harmonic transition-state theory on r2SCAN+rVV10//rev-vdW-DF2 predicts that the reaction Ir(C2H4)2(acac)* + H* → Ir(C2H4)2* + Hacac* on Ir(211) precovered with 5.5 H per nm² (1.82 nm² cell, Hacac: acetylacetone (enol), acac: acetylacetonate) (remark: the same calculation in rev-vdW-DF2 missed its lab check on clean surfaces' barriers; the barrier may be too low, as DFT didn't follow the whole path; DFT didn't follow the whole path; may be too fast, as any rise to the separated fragments isn't counted) has a log10 of the forward rate constant in s⁻¹ (200 °C, per site at unit coverages) of 4.2, a log10 of the forward rate constant in s⁻¹ (300 °C, per site at unit coverages) of 5.8 and a log10 of the forward rate constant in s⁻¹ (400 °C, per site at unit coverages) of 7.0.

DD-PBE0 on HSE06 geometries gives a Rh interstitial in β-Si3N4 in P63/m (charge +2, spin 1/2, about Ci symmetry, nucleus: Si with 4 N at 1.72 to 1.76 Å, 3.5 Å from the atom with the most spin, mean of 2 alike) (remark: the isotropic part lacks core polarization) an isotropic ²⁹Si hyperfine coupling a of 3.54 MHz and an axial ²⁹Si hyperfine coupling b (A∥ = a + 2b) of -0.34 MHz.

RPBE//rev-vdW-DF2 gives the reaction Rh(hfac)(CO)2* → Rh(CO)2* + hfac* on Rh(111) precovered with 2.5 I per nm² (1.57 nm² cell, hfac: hexafluoroacetylacetonate) (remark: a ligand is bound by another atom than usual; the barrier may be too high, as the path starts above the reactants' lowest state) a reverse activation barrier from the separately adsorbed products of 0.95 eV.

r2SCAN meta-GGA gives a Ga atom (bonded to 4 O; 3.75 Å from the defect) at an O vacancy holding one H (charge -1; as H on metal; the missing O was bonded to 2 In and 1 Ga; nearest metals Ga at 1.9 Å, In at 2.3 Å, In at 2.3 Å, In at 3.3 Å and In at 3.5 Å) in amorphous In-Ga-Zn oxide (In:Ga:Zn = 3:2:1) (remark: such values missed their lab check; a learned potential made the glass; it may ionize in a larger cell; metals trap two of the electrons, and in HSE06 such forms are almost never as stable as charge +1) a quadrupole coupling C_Q of ⁷¹Ga of 8.1 MHz and a field-gradient asymmetry η of 0.83.

r2SCAN-D4//ωB97X-D3(BJ) predicts that the gas-phase protolysis Cu(acac)2 + CH3CH(CH3)OH → Cu(CH3CH(CH3)O)(acac) + Hacac (Hacac: acetylacetone (enol), acac: acetylacetonate) (remark: the same calculation in ωB97M-V missed its lab check on transition metals' reaction enthalpies) has a reaction enthalpy at 298 K of 89.6 kJ/mol.

rev-vdW-DF2 predicts that solid Ce(C13H32N3Si2)(hmds)2 (C13H32N3Si2 has SMILES CC(C)N=C([N-]C(C)C)N([Si](C)(C)C)[Si](C)(C)C) (molecular crystal, space group P21/c, 4 formula units per primitive cell) has a mean Ce-N bond length of 2.434 Å, a shortest intermolecular C-H contact of 2.74 Å, a shortest intermolecular H-H contact of 2.21 Å and a shortest intermolecular C-C contact of 3.67 Å.

ωB97M-V/SMD//B3LYP-D4 gives the first transition state in the aqueous cleavage of the Si-Si bond of SiHF2-SiH3 (a cluster model of silicon) by F⁻ with NH4⁺ (3 further explicit waters, etchant at 1 mol/L, its parts already together, associative path; at this point: Si-F forms and Si-O forms) a Si-Si Wiberg bond order (bond to the leaving group) of 0.92, an intrinsic atomic orbital charge on the central Si of 1.29 e and an intrinsic atomic orbital charge on the leaving Si of 0.33 e.

r2SCAN-D4//ωB97X-D3(BJ) predicts that gaseous VHEt3 (name: triethylhydridovanadium) (remark: not checked against measurements) has a vertical ionization energy of 6.96 eV, an adiabatic ionization energy (the cation is rearranged) of 5.74 eV, a vertical electron affinity of 0.82 eV, an adiabatic electron affinity of 1.38 eV and an anion vertical detachment energy of 1.70 eV.